compound  symmetry  system  theory  remark  result  observed
MgCdZn₂O₄(010) surface  Amm2, no. 38  8.0 Å thick film  HSEsol  -  CBM depth below vacuum 4.98 eV  -
HfTiSiGe  Pm  (010) surface, 9.2 Å film  DFT-PBEsol  doubtful  density of states N(E) averaged over approximately E_F ± 0.2 eV 0.424 states/eV per atom  -
xenotime YPO4  I41/amd  -  DFT-PBE  doubtful: it includes the strain energy of another functional's geometry  E_form -2.98 eV atom⁻¹  -
InAlN₂  P3m1, no. 156  neutral interstitial Li atom (Liᵢ), 36-atom cell, chemical potentials of the pure elements  DFT (LDA)  doubtful: it includes the strain energy of another functional's geometry  formation enthalpy 0.92 eV  -
4H-elemental silver(0001) surface  P6₃/mmc, no. 194  16.9 Å thick film  DFT-r2SCAN  doubtful: it includes the strain energy of another functional's geometry  specific surface energy 0.89 J m⁻²  Ag (Fm-3m): mean surface energy = 1.12 J/m² (polycrystal)
GeSiO₄  Cmmm, no. 65  Sb atom occupying a Si lattice site (Sb(Si)), +1% (001) epitaxial strain ({001} in tetragonal indexing), dopant fraction 1/4  DFT-PBEsol  -  a-axis lattice constant 6.145 Å; unit-cell edge length b 6.202 Å; c-axis length 2.893 Å; average of the 6 shortest interatomic distances from the doping site 2.028 Å; volume change per atom 4.611 %  -
In₂Al₂S₅O(100) surface  C2, no. 5  13.6 Å thick film  DFT-PBE  -  CBM depth below vacuum 4.80 eV  -
Si₃CGe₂  P3m1, no. 156  Sb atom occupying a Ge lattice site (Sb(Ge)) (site 1 of 2), 1-in-8 replacement  GFN1-xTB (tight binding)  -  density of states N(E) averaged over approximately E_F ± 0.4 eV 0.150 states/eV per atom  -
MgZn(001) surface  C2/m, no. 12  13.8 Å thick film  PET-MAD-S 1.6 (machine-learned potential)  -  specific surface energy 0.88 J m⁻²  -
BiSbTe₃  R3m, no. 160  two-dimensional structure, 1-layer-thick film  PBE+D3(BJ)  -  cleaving energy 0.47 J m⁻²  -
CoNiSi  Pnma, no. 62  -  DFT-PBE  -  density of states N(E) averaged over approximately E_F ± 0.4 eV 0.761 states/eV per atom  -
MnBi₂S₄  R3̄m, no. 166  -  WC  -  maximum local spin moment 4.353 μ_B  -
SnGe₂SeTe₂  P3m1, no. 156  -  DFT-HSE06  -  computed largest E_g near the Fermi energy 0.491 eV; computed energy separation between the highest filled and lowest empty states 0.491 eV  -
Ru₄Rh₂CoNiAl₈  Cmmm, no. 65  -  DFT-PBE  doubtful: it includes the strain energy of another functional's geometry  E_form -0.75 eV atom⁻¹  -
LaYO3  P3m1  (11-20) surface, 3.8 Å film  HSE06@PBE  -  IP 5.53 eV  -
In2Al3Sb5  Cm  -  DFT-PBE  -  a-axis lattice constant 7.827 Å; unit-cell edge length b 4.519 Å; c-axis length 18.64 Å  -